First-principles data

HfTaTe4 in P2/m, sheet, 1 layer
functional: LDA
work function Φ: 4.74 eV

MnPTe3, Si substituting for P in a sheet, 1 in 6
functional: r²SCAN
remark: doubtful
work function Φ: 4.80 eV

ε-FeSi-type nickel monosilicide(001), film thickness 11.2 Å
functional: PBEsol
work function Φ: 4.77 eV
measured: NiSi (Pnma): work function 4.82 eV

r-TiAl2(001), film thickness 6.0 Å
functional: LDA
work function Φ: 4.47 eV

gold, (111) film, around 12 angstroms thick, outermost gold swapped out for platinum
functional: LDA
work function Φ: 6.18 eV

WTiO4 in Pmma, (100) surface, 5.9 Å film
functional: WC
work function Φ: 3.93 eV

WC-type niobium nitride(11-20) in P-6m2, film thickness 5.9 Å
functional: r2SCAN+rVV10
work function Φ: 4.18 eV
measured: NbN (phase not stated): work function 3.92 eV

ScVC2 in R-3m, (10-10) surface, 5.3 Å film
functional: PBE
work function Φ: 3.56 eV